Calculated properties

formula & space group & system & theory & remark & result \\
\hline
Ba3Pb5 & Cmcm & - & GGA-PBEsol & - & density of states within about 0.4 eV of the Fermi energy 0.489 states/eV per atom \\
InAl$_{8}$ & No. 139 & neutral Al-site vacancy (next to 11 Al and 1 In), cell size N$_{atoms}$ = 27 & r²SCAN & doubtful & density of states within about 0.4 eV of the Fermi energy 0.356 states/eV per atom \\
AlZnCu2Te4 & I-42m, No. 121 & neutral Al on the Cu site (Al_Cu), calculated in a cell of 32 atoms & GGA-PBEsol & - & density of states within about 0.4 eV of the Fermi energy 0.284 states/eV per atom \\
Ni$_{2}$CuAl$_{5}$ & No. 160 & neutral Al on the Ni site (6-fold site), cell size N$_{atoms}$ = 32 & HSE06 & - & density of states within about 0.4 eV of the Fermi energy 0.326 states/eV per atom \\
La$_{8}$As$_{5}$S$_{3}$ & No. 166 & - & r2SCAN-L & - & density of states within about 0.4 eV of the Fermi energy 0.358 states/eV per atom \\
Pt$_{3}$Cu$_{8}$ & No. 12 & Al on the Pt site (next to 11 Cu and 1 Pt), on 1 of 9 sublattice sites & r²SCAN & - & density of states within about 0.4 eV of the Fermi energy 0.330 states/eV per atom \\
MgAu8Ga2 & P-1 & neutral Ga-on-Au antisite (site 4 of 4), 33-atom cell & GGA-PBEsol & - & density of states within about 0.4 eV of the Fermi energy 0.267 states/eV per atom \\
Y2Pt2Pd4B & I4/mmm & neutral H interstitial, 36-atom cell & HISS & - & density of states within about 0.4 eV of the Fermi energy 0.290 states/eV per atom \\
Ru5Rh2Al7 & P2/m & - & r2SCAN+SOC & - & density of states within about 0.4 eV of the Fermi energy 0.566 states/eV per atom \\
2H-NbS$_{2}$ & - & Se on the Nb site, on 1 of 8 sublattice sites & LDA & doubtful: the cells may differ in a second way, such as a distortion that only some of them made, so their differences needn't come from the stated change & density of states within about 0.4 eV of the Fermi energy 0.566 states/eV per atom \\
Cr$_{2}$FePt$_{9}$ & No. 123 & - & r2SCAN+rVV10 & - & density of states within about 0.4 eV of the Fermi energy 0.910 states/eV per atom; spin polarization P close to the Fermi level 38.08 %; largest local magnetic moment (spin contribution) 3.614 μB \\
In5S7 & C2/m & Te substituting for S (site 3 of 4), 1 in 21 & r²SCAN & - & density of states within about 0.4 eV of the Fermi energy 0.153 states/eV per atom \\